DFT results

formula & symmetry & method & enthalpy of formation [eV per atom] \\
\hline
BiMgCa$_{2}$N & P4/mmm, #123 & r2SCAN & -1.02 \\